DFT results

Within DFT (r2SCAN), a Zn interstitial defect (Znᵢ) in Ca₂PdIn₈ [P4/mmm] (remark: with the framework broken) is found to have a binding energy of one added Zn atom of -0.24 eV. Interstitial Zn in Cu5Ge2 [Cmcm] was studied in DFT (r2SCAN) (remark: with one Cu atom pushed out of its site, with the framework broken), where its binding energy of one added Zn atom equals -0.18 eV. A Zn interstitial defect (Znᵢ) in Mn₄Ni₁₅Ga [P4/mmm] was studied in DFT (r2SCAN) (remark: with one Ni atom pushed out of its site, with the framework broken), where its binding energy of one added Zn atom equals -2.83 eV. Within DFT (r2SCAN), interstitial Zn in In3AlN4 [Cm] (remark: may include the filling of a band) is found to have a binding energy of one added Zn atom of -3.73 eV and a voltage for one added Zn atom of -1.87 V. Within DFT (r2SCAN), a Zn interstitial defect (Znᵢ) in Ti₄MoC₄ [I4/m] is found to have a binding energy of one added Zn atom of -2.35 eV, a voltage for one added Zn atom of -1.17 V, a volume that one added Zn atom takes up of 12.0 Å³ and a change of the cell's net moment with one Zn atom added of 0.00 μB. A Zn interstitial defect (Znᵢ) in Hg₂CdSe₃ [Cc] was studied in r2SCAN+rVV10 (remark: with one Hg atom pushed out of its site, with the framework broken), where its binding energy of one added Zn atom equals -0.68 eV. Interstitial Zn in MgCd2Se2S [Cmc21] was studied in DFT (r2SCAN), where its binding energy of one added Zn atom equals -2.10 eV, its voltage for one added Zn atom equals -1.05 V, its volume that one added Zn atom takes up equals 15.9 Å³ and its change of the cell's net moment with one Zn atom added equals 0.00 μB. A Zn interstitial defect (Znᵢ) in ordered Hg₀.₂Cd₀.₈Te [R3m] was studied in r2SCAN+rVV10 (remark: with one Hg atom pushed out of its site, may include the filling of a band, with the framework broken), where its binding energy of one added Zn atom equals -0.88 eV. Within DFT (r2SCAN), a Zn interstitial defect (Znᵢ) in GGG garnet (remark: with the framework broken) is found to have a binding energy of one added Zn atom of -4.76 eV.